Computed values

| Formula | Space group | System | Theory | Result |
|---|---|---|---|---|
| NiAl | - | (110) film, about 14 Å thick | PBE | DOS near EF (about ±0.2 eV) 0.515 states/eV per atom |
| LaRhGe3(100) surface | I4mm | film thickness 8.8 Å | PBEsol | DOS near EF (about ±0.2 eV) 0.484 states/eV per atom |
| CoNiCu | C2/m | - | LDA | DOS near EF (about ±0.2 eV) 0.974 states/eV per atom; spin polarization ratio near the Fermi energy -63.33 %; largest atomic spin magnetic moment 1.559 μ_B |
| C49 zirconium disilicide | - | - | LDA | DOS near EF (about ±0.2 eV) 0.223 states/eV per atom |
| MnP-type vanadium arsenide(001) surface | - | film thickness 9.4 Å | PBE | DOS near EF (about ±0.2 eV) 0.939 states/eV per atom |
| NbIrSi(001) surface | Pnma | film thickness 14.5 Å | revPBE | DOS near EF (about ±0.2 eV) 0.636 states/eV per atom |
| Hf3AlN(110) surface | Cmcm | film thickness 6.3 Å | PBEsol | DOS near EF (about ±0.2 eV) 0.988 states/eV per atom |
| MnFeTe2 | P-3m1 | - | AM05 | DOS near EF (about ±0.2 eV) 0.556 states/eV per atom; spin polarization ratio near the Fermi energy 15.16 %; largest atomic spin magnetic moment 3.399 μ_B |
| NiFe | - | (101) thin film, ~10 Å thick ({111} of the parent cubic lattice), outermost Fe replaced by Al | PBE | DOS near EF (about ±0.2 eV) 0.669 states/eV per atom; spin polarization ratio near the Fermi energy -29.22 %; largest atomic spin magnetic moment 2.624 μ_B |
| SrLaPd4As4(010) surface | C2/m | film thickness 4.3 Å | PBE | DOS near EF (about ±0.2 eV) 0.405 states/eV per atom |
| RuGeO4(010) surface | Cmmm | film thickness 12.7 Å | r2SCAN | DOS near EF (about ±0.2 eV) 0.490 states/eV per atom |
| Ti2CN(10-10) surface | R-3m | film thickness 4.4 Å | r2SCAN+rVV10 | DOS near EF (about ±0.2 eV) 0.716 states/eV per atom |